Ir_4 cluster on α-cristobalite SiO2(101) functionalized with F at 4.9 per nm², lowest-lying isomer found, unreacted with the support | r2SCAN+rVV10 (remark: this method missed its lab check; rests on an intact structure that is metastable against reacting with the surface) | energy per atom relative to the bulk metal: 3.96 eV | binding energy per atom against free atoms (positive if bound): 3.62 eV | energy to split into adsorbed clusters of 2 and 2 atoms: 4.34 eV
the fcc Cu(111) / CsCl-type RuAl(110) junction, listed from the bottom up, matched at 18:8 surface cells, strained by up to 1.3%, close-packed rows parallel | DFT-r2SCAN (remark: this method missed its lab check; an idealized interface; it has moments that may be an artifact) | work of adhesion (between the lower Cu and the upper RuAl): 3.15 J/m²
the gas-phase reaction Hf(NMe2)3(hmds) → Hf(NMe2)3 + hmds, hmds: bis(trimethylsilyl)amido | PBE0-D3(BJ) (remark: not checked against measurements) | bond dissociation enthalpy at 298 K: 470.4 kJ/mol | reaction entropy at 298 K and 1 bar: 230 J/(mol K)
otherwise H-terminated Si(001)-(2×1) with nonrebonded SB steps, reaction SiH2(g) → SiH2* (addition to dangling bonds; the Si atom bridges the two sites) at two neighbouring atoms of a step's edge (bare Si and bare Si), lateral cell area of 4.73 nm² | r2SCAN+rVV10 (remark: not checked against measurements; a structure isn't fully relaxed) | reaction energy (from the separated reactants to the product): -3.97 eV
Rh_2 on clean MgO(100), lowest-lying isomer found, unreacted with the support | HSE06+D3(BJ)//r2SCAN+rVV10 (remark: the same calculation in r2SCAN+rVV10 missed its lab check) | binding energy per atom against isolated adatoms (positive if bound): 0.64 eV | energy to detach one atom as an isolated adatom: 1.28 eV | binding energy per atom against free atoms (positive if bound): 2.11 eV
gaseous AlCl2(NiPr2), name: dichloro(diisopropylamido)aluminium | binary-encounter-Bethe (BEB) theory on Hartree-Fock orbitals with an ωB97M-V threshold (remark: not checked against measurements) | peak total electron-impact ionization cross section: 26.0 Å² | electron energy at the peak of the ionization cross section: 74 eV
gas-phase dissociation Ga(hfac)⁺ → Ga⁺ + hfac, hfac: hexafluoroacetylacetonato | ωB97M-V//ωB97X-D3(BJ) (remark: not checked against measurements) | dissociation energy at 0 K: 1.34 eV
amorphous HfO2 with 6.7 OH per nm², HfCl4 adsorbed on a full inhibitor layer of pyrrole (bound by pyrrole + OH* → C4H4N* + H2O; 3.3 per nm²), less one molecule per cell,, 1.19 nm² cell | ωB97M-V//r2SCAN+rVV10 (remark: not checked against measurements; includes a rearrangement of the surface; one patch of a glass that a learned potential made) | molecular adsorption energy (negative if bound): -2.45 eV
Nb7Ru6B8 [P6/m], r2SCAN-relaxed structure | r2SCAN + Boltzmann transport with a constant mean free path (remark: this method missed its lab check; a component's sign depends on the scattering that is assumed; the bands' parts of the mean Hall coefficient nearly cancel, so unequal scattering could change even its sign; so anisotropic that a polycrystal's value can lie far from the mean) | ordinary weak-field Hall coefficient at 295 K (negative if electron-like) (field along a): 3.10 ×10⁻¹⁰ m³/C | ordinary weak-field Hall coefficient at 295 K (negative if electron-like) (field along c): -9.88 ×10⁻¹⁰ m³/C | ordinary weak-field Hall coefficient at 295 K (negative if electron-like) (averaged over directions): -1.23 ×10⁻¹⁰ m³/C
amorphous In-Zn oxide (In:Zn = 5:1), O atom (neighbours Zn at 1.99 Å (which has 4 O), In at 2.15 Å (6 O), In at 2.20 Å (5 O), In at 2.31 Å (6 O); 2.74 Å from the defect) at an O vacancy holding two H (charge +1; as two H on metals; the missing O was bonded to 4 In and 1 Zn; nearest metals Zn at 1.9 Å, In at 2.4 Å, In at 2.6 Å, In at 2.8 Å and In at 2.8 Å) | LAK on r2SCAN geometries (remark: a learned potential made the glass; the structure isn't a minimum in HSE06; this form is never the stable one in HSE06) | net s spin on the atom (in its PAW sphere): 0.002 electrons | net p spin on the atom (in its PAW sphere): 0.051 electrons
Mo (110), bare, reaction MoO2Br2 → MoO2Br* + Br* at a full inhibitor layer of acetylacetone (enol) (bound by Hacac → C5H7O2* + ½ H2; 3.3 per nm²), 10 Pa gas pressure, 1.54 nm² cell | transition-state theory on optB88-vdW//r2SCAN+rVV10 (remark: not checked against measurements; from a constrained structure, not a true saddle; the adsorbed precursor is ionized, so this holds only at about one per cell; the inhibitors move aside, over an unknown barrier; the top may be a constrained point on the way into the layer; with estimated vibrations) | log10 of the net rate per site in s⁻¹, ignoring competing reactions (250 °C): -16.0 | log10 of the net rate per site in s⁻¹, ignoring competing reactions (400 °C): -12.7 | log10 of the net rate per site in s⁻¹, ignoring competing reactions (550 °C): -10.5
hydroxylated α-Al2O3(0001), with 15.3 bridging OH per nm², reaction O-H* + CoCp2 → O-Co(C5H5)* + CpH (first ligand exchange), 1.37 nm² cell | RPBE//r2SCAN+rVV10 (remark: r2SCAN+rVV10 missed its lab check on barriers; a higher saddle may lie on the way; a lower path may exist; a spin crossing wasn't calculated; its electronic state is in doubt; the path was followed in a higher electronic state) | activation barrier (from the adsorbed state): 3.27 eV | transition-state energy (relative to the separated reactants): 3.49 eV | reverse barrier (from the adsorbed products): 0.72 eV
HfO2 on InGa3Zn2O8 (both amorphous), Ga atom (bonded to 4 O at 1.84 to 1.87 Å; 3.9 Å into the amorphous InGa3Zn2O8 from the interface) in a stack | r2SCAN ΔSCF on HSE06 geometries (remark: atoms' shifts narrowly missed their lab check; one small model of the interface) | core-level Ga 2p binding-energy shift (relative to the mean line inside the amorphous InGa3Zn2O8): -0.44 eV
oxygen vacancy in amorphous In–Ga–Zn–O (In:Ga:Zn = 2:1:3), structure 4, 162 atoms per cell, EF = EC, μ = ½E(O2) | HISS (remark: a learned potential made the glass; not checked against measurements; corrected for the glass's own relaxation) | formation energy at the most stable site (charge +2): 2.05 eV
a-InGaO (In:Ga = 1:1), O atom (bonded to 2 In and 1 Ga at 1.80 to 2.13 Å), pristine structure from quench run 4 | HSE06 on r2SCAN geometries (remark: such values missed their lab check; a learned potential made the glass) | quadrupole coupling C_Q of ¹⁷O: 5.79 MHz
amorphous indium gallium zinc oxide with an atomic ratio of In:Ga:Zn = 1:4:1, O atom (bonded to 1 In and 2 Ga; 3.01 Å from the defect) at an O vacancy holding one H (charge -1; as H on metal; the missing O was bonded to 1 In and 2 Ga; nearest metals Ga at 1.4 Å, In at 1.9 Å, Ga at 2.1 Å, In at 3.4 Å and Ga at 3.5 Å) | DFT-r2SCAN (remark: not checked against measurements; a learned potential made the glass; metals trap two of the electrons, and in HSE06 such forms are almost never as stable as charge +1; without the cell's charged background, about 0.2 eV higher per unit of positive charge; with the core hole its sign may differ) | initial-state O 1s binding-energy shift (relative to its element's mean in the defect-free film): -0.34 eV | initial-state O 1s binding-energy shift (relative to the same atom without the defect): -0.37 eV
TiH(NH2) adsorbed on N/Ti-terminated TiN(100) | r2SCAN+rVV10//rev-vdW-DF2 (remark: the same calculation in rev-vdW-DF2 missed its lab check) | formation energy (against Ti(s) and NH3(g)): -0.93 eV
reaction Si3H8* + Cl* → SiH3SiH2SiH2* + HCl* on Ni/Si-terminated NiSi(010) (axes b < a < c) | optB88-vdW//rev-vdW-DF2 (remark: the same calculation in rev-vdW-DF2 missed its lab check; an adsorbate has partly split) | activation barrier from the separately adsorbed reactants: 1.33 eV
the gas-phase reaction Al(Me-amd)(CH3)2 → Al(CH3)2 + Me-amd, Me-amd: N,N'-dimethylacetamidinate | RPBE//PBE0-D3(BJ) (remark: not checked against measurements) | reaction enthalpy at 298 K: 423.0 kJ/mol
electron-impact ion-pair formation of Ge⁺ and S⁻ from gas-phase GeS | B2GP-PLYP-D3(BJ)//ωB97X-D3(BJ) (remark: not checked against measurements) | thermochemical threshold energy at 0 K: 11.32 eV
molybdenite (MoS2) [P63/mmc], substitutional Na on the Mo site | DD-RSH-CAM (remark: a lower state may be missing) | transition level above valence band (-1/-2): 0.89 eV | transition level below conduction band (-1/-2): 0.57 eV
amorphous indium gallium zinc oxide with an atomic ratio of In:Ga:Zn = 4:2:3, O atom (bonded to 1 In and 2 Ga; 3.54 Å from the defect) at an O vacancy holding one H (charge -1; as H on metal; the missing O was bonded to 3 In; nearest metals In at 1.4 Å, In at 2.1 Å, In at 2.3 Å, Zn at 2.9 Å and Zn at 3.3 Å) | DFT-r2SCAN (remark: such values missed their lab check; a learned potential made the glass; it may ionize in a larger cell; metals trap two of the electrons, and in HSE06 such forms are almost never as stable as charge +1) | quadrupole coupling C_Q of ¹⁷O: 5.40 MHz | field-gradient asymmetry η: 0.18
NH2- and NH-covered beta-phase Si3N4(0001) (6.0 and 6.0 per nm², respectively), Ru atom (in C8H8O2Ru; bonded to 6 C, and to N of the surface) of the adsorbed product of the step Ru(chd)(CO)3 → Ru(chd)(CO)2* + CO (chd = 1,3-cyclohexadiene), adsorption density 0.67 nm⁻² | HSE06 ΔSCF on r2SCAN+rVV10 geometries (remark: not checked against measurements; the product may have lower forms; less sure for a transition metal in a compound) | core-level Ru 3d5/2 binding-energy shift (relative to Ru bonded to 7 C in gaseous Ru(chd)(CO)3): -2.38 eV
the gas-phase dissociative ionization e⁻ + RuBr3 → RuBr2 + Br⁺ + 2 e⁻ | CCSD(T)//ωB97X-D3(BJ) (remark: not checked against measurements) | thermochemical threshold energy at 0 K: 13.62 eV